Computed values

r2SCAN + Boltzmann transport with electron-phonon scattering gives HfAu3 (space group Pmmn) (a < c < b) (remark: this method missed its lab check) an electrical resistivity due to phonon scattering at 295 K, current along a of 21.7 μΩ·cm, a b-axis phonon-limited resistivity at 295 K of 14.4 μΩ·cm, a phonon-limited electrical resistivity along c at 295 K of 34.3 μΩ·cm, an electron-phonon resistivity ρe-ph at 295 K (inverse of the orientationally averaged conductivity) of 20.8 μΩ·cm and an electron mean free path at 295 K, ρλ/ρph of 6.82 nm. RPBE + Boltzmann transport with electron-phonon scattering predicts that InTe (space group Fm-3m) (remark: the same calculation in r2SCAN missed its lab check; without dispersion, so weakly bound layers or chains may lie too far apart; the phonons aren't converged) has an intrinsic (phonon-limited) resistivity ρ at 295 K of 38.1 μΩ·cm and an electron mean free path at 295 K, ρλ/ρph of 3.31 nm. PBEsol + Boltzmann transport with electron-phonon scattering predicts that Li2AgIn (space group F-43m) (remark: the same calculation in r2SCAN missed its lab check) has an intrinsic (phonon-limited) resistivity ρ at 295 K of 7.52 μΩ·cm and an electron mean free path at 295 K, ρλ/ρph of 12.8 nm. PBEsol + Boltzmann transport with electron-phonon scattering gives 1T-hafnium ditelluride (space group P-3m1) (remark: the same calculation in r2SCAN missed its lab check; without dispersion, so weakly bound layers or chains may lie too far apart; it has a gap, or nearly one, in some functional, so may be no metal; the lattice has imaginary phonons at 295 K in one or more functionals; the phonons aren't converged) an electrical resistivity due to phonon scattering at 295 K, current along a of 51.9 μΩ·cm, a phonon-limited electrical resistivity along c at 295 K of 116 μΩ·cm, an electron-phonon resistivity ρe-ph at 295 K (inverse of the orientationally averaged conductivity) of 63.6 μΩ·cm and an electron mean free path at 295 K, ρλ/ρph of 5.69 nm. RPBE + Boltzmann transport predicts that breithauptite (NiSb) (space group P63/mmc) (remark: the same calculation in r2SCAN missed its lab check) has an electrical resistivity due to phonon scattering at 295 K, current along a of 10.0 μΩ·cm, a phonon-limited electrical resistivity along c at 295 K of 12.9 μΩ·cm and an orientationally averaged phonon-limited resistivity at 295 K of 10.8 μΩ·cm. PBEsol + Boltzmann transport gives ScRuSi (space group Pnma) (remark: the same calculation in r2SCAN missed its lab check; the mean free path is too short for Boltzmann transport to be reliable) an electrical resistivity due to phonon scattering at 295 K, current along a of 115 μΩ·cm, a b-axis phonon-limited resistivity at 295 K of 43.4 μΩ·cm, a phonon-limited electrical resistivity along c at 295 K of 66.8 μΩ·cm and an orientationally averaged phonon-limited resistivity at 295 K of 64.3 μΩ·cm. RPBE + Boltzmann transport with electron-phonon scattering gives Na (space group Im-3m) an intrinsic (phonon-limited) resistivity ρ at 295 K of 4.42 μΩ·cm and an electron mean free path at 295 K, ρλ/ρph of 33.4 nm. RPBE + Boltzmann transport gives ruthenium an electrical resistivity due to phonon scattering at 295 K, current along a of 7.65 μΩ·cm, a phonon-limited electrical resistivity along c at 295 K of 5.90 μΩ·cm and an orientationally averaged phonon-limited resistivity at 295 K of 6.96 μΩ·cm. r2SCAN + Boltzmann transport gives rhodium monoboride (space group P6_3/mmc) (remark: this method missed its lab check) an electrical resistivity due to phonon scattering at 295 K, current along a of 8.57 μΩ·cm, a phonon-limited electrical resistivity along c at 295 K of 5.63 μΩ·cm and an orientationally averaged phonon-limited resistivity at 295 K of 7.30 μΩ·cm. r2SCAN + Boltzmann transport predicts that MgNiGe (space group Pnma) (remark: this method missed its lab check) has an electrical resistivity due to phonon scattering at 295 K, current along a of 31.1 μΩ·cm, a b-axis phonon-limited resistivity at 295 K of 12.6 μΩ·cm, a phonon-limited electrical resistivity along c at 295 K of 17.0 μΩ·cm and an orientationally averaged phonon-limited resistivity at 295 K of 17.6 μΩ·cm. r2SCAN + Boltzmann transport predicts that C14 Laves phase Mg2Cu3Si (remark: this method missed its lab check) has an electrical resistivity due to phonon scattering at 295 K, current along a of 10.0 μΩ·cm, a phonon-limited electrical resistivity along c at 295 K of 4.35 μΩ·cm and an orientationally averaged phonon-limited resistivity at 295 K of 6.99 μΩ·cm. r2SCAN+SOC + Boltzmann transport predicts that Mg2Rh (space group I4/mmm) (remark: the same calculation in r2SCAN missed its lab check) has an electrical resistivity due to phonon scattering at 295 K, current along a of 6.90 μΩ·cm, a phonon-limited electrical resistivity along c at 295 K of 4.90 μΩ·cm and an orientationally averaged phonon-limited resistivity at 295 K of 6.08 μΩ·cm. r2SCAN + Boltzmann transport with electron-phonon scattering predicts that CsCl-type ScAl (remark: this method missed its lab check) has an intrinsic (phonon-limited) resistivity ρ at 295 K of 14.5 μΩ·cm and an electron mean free path at 295 K, ρλ/ρph of 13.6 nm. r2SCAN + Boltzmann transport with electron-phonon scattering gives full-Heusler LiPd2Ge (remark: this method missed its lab check; the lattice has imaginary phonons at 295 K in one or more functionals) an intrinsic (phonon-limited) resistivity ρ at 295 K of 14.8 μΩ·cm and an electron mean free path at 295 K, ρλ/ρph of 5.32 nm. PBEsol + Boltzmann transport with electron-phonon scattering predicts that B2 LaTl (remark: the same calculation in r2SCAN missed its lab check) has an intrinsic (phonon-limited) resistivity ρ at 295 K of 66.3 μΩ·cm and an electron mean free path at 295 K, ρλ/ρph of 3.27 nm. RPBE + Boltzmann transport with electron-phonon scattering gives B2 LaMg (space group Pm-3m) (remark: the same calculation in r2SCAN missed its lab check) an intrinsic (phonon-limited) resistivity ρ at 295 K of 51.1 μΩ·cm and an electron mean free path at 295 K, ρλ/ρph of 3.21 nm.